Computed values

With PBE, we obtain for Cs3Ac2Br9 in P321 an E_form of -1.95 eV per atom.
With PBEsol+U+V, we obtain for Ba4Fe3HfO12 in Im-3 (element: Fe) an average U value from linear response theory of 7.23 eV, an average intersite interaction V with the ligands from linear-response theory of 1.41 eV and a PBEsol+U+V d-orbital weight at the VBM of 4 %.
With PBE, we obtain for RbPt2O3 in R-3m a D_calc of 7.68 g cm⁻³, an energy relative to competing phases of 8 meV atom⁻¹ and a cohesive energy of the solid of 4.27 eV per atom.
With PBE, we obtain for CsBi in P4122 a D_calc of 3.96 g cm⁻³, an energy relative to competing phases of 55 meV atom⁻¹ and a cohesive energy of the solid of 1.97 eV per atom.
With r2SCAN, we obtain for CeRe2B6 in Immm a D_calc of 10.50 g cm⁻³, an energy relative to competing phases of 70 meV atom⁻¹, a cohesive energy of the solid of 6.73 eV per atom and a D(EF) of 0.31 per eV per atom.
With r2SCAN, we obtain for TiPd2Cd in Fm-3m a modulus of rigidity (G) of 31 GPa and a Young's modulus E of 87 GPa.
With r²SCAN+D4, we obtain for SiNBr in Pca21 an E_form of -1.15 eV per atom.
Calculations on LuAc2ScO6 in C2/m with HSE06 yield a volume of 14.5 Å³/atom.
Calculations on Tl2SnSe2 in P-3m1 with r²SCAN+rVV10 yield a D_calc of 7.62 g cm⁻³, a cohesive energy of the solid of 3.14 eV per atom and a D(EF) of 0.043 per eV per atom.
With r2SCAN, we obtain for NaCuFe2Te4 in Cm a D_calc of 4.88 g cm⁻³, an energy relative to competing phases of 59 meV atom⁻¹ and a cohesive energy of the solid of 3.20 eV per atom.
Calculations on LaCrTeO6 in P-31c with a learned potential, quasi-harmonic to first order, on a structure that the potential relaxed and DFT didn't yield an average linear thermal expansion coefficient at 300 K (machine-learning potential) of 3.9 ppm/°C, a mean linear thermal expansion coefficient from 300 to 1000 K predicted by a machine-learning potential of 5.1 ppm/°C, a Grüneisen parameter γ at 300 K (MLIP) of 0.76, a constant-volume temperature derivative of pressure at 300 K from a machine-learned force field of 1.72 MPa/K, a linear thermal expansion coefficient along the a axis at 300 K from a machine-learning potential of 5.1 ppm/°C and a linear thermal expansion coefficient along the b axis at 300 K from a machine-learned potential of 5.1 ppm/°C.
With HSEsol, we obtain for BeB2S4 in Pc a net magnetic moment μ of 0.00 Bohr magnetons per atom.
With HSEsol, we obtain for NaAgS in Pnma a net magnetic moment μ of 0.00 Bohr magnetons per atom.
With r²SCAN+U, we obtain for Yb2VO4 in P21/c (remark: the magnetic order is undecided) a net magnetic moment μ of 0.00 Bohr magnetons per atom.
Calculations on MoFeSi in Cmcm with PBE yield a D_calc of 8.00 g cm⁻³, an energy relative to competing phases of -36 meV atom⁻¹, a cohesive energy of the solid of 5.68 eV per atom and a D(EF) of 0.68 per eV per atom.
Calculations on IrIn2 in Fddd with r2SCAN yield a net magnetic moment μ of 0.00 Bohr magnetons per atom.
With r²SCAN+rVV10, we obtain for ordered Ge0.5Si0.5HCl3 in Pmn21 a D_calc of 2.20 g cm⁻³, an energy relative to competing phases of 36 meV atom⁻¹ and a cohesive energy of the solid of 3.15 eV per atom.
Calculations on MgZn2As2 in P-3m1 with r²SCAN+rVV10 yield a D_calc of 5.39 g cm⁻³, an energy relative to competing phases of -29 meV atom⁻¹ and a cohesive energy of the solid of 2.69 eV per atom.
With PBE, we obtain for Tl3GaF6 in P-31c a net magnetic moment μ of 0.00 Bohr magnetons per atom.
Calculations on K2HgS2 in Pbcm with r²SCAN+rVV10 yield a D_calc of 3.83 g cm⁻³, an energy relative to competing phases of -42 meV atom⁻¹ and a cohesive energy of the solid of 2.75 eV per atom.
With PBE, we obtain for stannite-type CuMn2InSe4 in I-42m a site magnetic moment (max.) of 4.00 μB, a μ0M of 0.00 T and a FM stabilisation energy against the most favourable competing order of -144 meV per magnetic atom.
With PBE, we obtain for MgPd2Ga in Fm-3m a D_calc of 8.29 g cm⁻³, an energy relative to competing phases of -15 meV atom⁻¹, a cohesive energy of the solid of 3.59 eV per atom and a D(EF) of 0.40 per eV per atom.
With r2SCAN, we obtain for Ga2CrReO8 in Cmmm a D_calc of 6.76 g cm⁻³ and a cohesive energy of the solid of 5.23 eV per atom.
Calculations on Rb3Ni2Br7 in I4/mmm with r2SCAN yield a volume of 29.9 Å³/atom.